Simulation summary

When Pb4S2SeTe (C2/m) is calculated with r²SCAN (remark: doubtful), the directionally averaged hole effective mass (harmonic mean) is 0.144 m₀.

When MgSiO3 (C2/m) is calculated with revPBE (remark: doubtful), the directionally averaged hole effective mass (harmonic mean) is 8.297 m₀.

We ran r²SCAN on InGaAl2O6 (R3) (remark: doubtful) and found that its directionally averaged hole effective mass (harmonic mean) is 1.922 m₀.

We ran PBE+D3(BJ) on a 2D sheet of HfSnSe4 (C2/m) (2 layers) and found that its directionally averaged hole effective mass (harmonic mean) is 0.257 m₀.

When GeTiO3 (R-3) is calculated with rev-vdW-DF2, the directionally averaged hole effective mass (harmonic mean) is 0.577 m₀.

We ran GGA-PBE on Sc4InN5 (I4/m) and found that its directionally averaged hole effective mass (harmonic mean) is 0.438 m₀.

We ran DFT-LDA on Mg4ZrGeO8 (I-4) (remark: doubtful) and found that its directionally averaged hole effective mass (harmonic mean) is 2.343 m₀.

We ran AM05 on SnGeSi4 (C2221) and found that its directionally averaged hole effective mass (harmonic mean) is 0.152 m₀ and its mixing enthalpy with respect to I-4m2 GeSi2 and I-4m2 SnSi2 is 6.066 meV/atom.

We ran r²SCAN on YInSc8Ga2N12 (C2/m) and found that its directionally averaged hole effective mass (harmonic mean) is 0.403 m₀.

When MgBe3O4 (P3m1) is calculated with DFT-LDA, the directionally averaged hole effective mass (harmonic mean) is 1.676 m₀.

We ran WC on NaLiZn3Te4 (P-43m) and found that its directionally averaged hole effective mass (harmonic mean) is 0.242 m₀.

We ran GGA-PBEsol on Na3Li3CdBr8 (C2/m) (remark: doubtful) and found that its directionally averaged hole effective mass (harmonic mean) is 1.447 m₀.

When SnGeS4 (I41/a) is calculated with PBE+D3(BJ) (remark: doubtful), the directionally averaged hole effective mass (harmonic mean) is 1.444 m₀.

We ran GGA-PBE on LiAg3Mg2C4O12 (P1) (remark: doubtful) and found that its directionally averaged hole effective mass (harmonic mean) is 6.293 m₀.

When La4HfTi3O14 (R-3m) is calculated with GGA-PBE, the directionally averaged hole effective mass (harmonic mean) is 0.675 m₀.

When AlGaAs2 (Cm) is calculated with r²SCAN+D3(BJ), the directionally averaged hole effective mass (harmonic mean) is 0.195 m₀.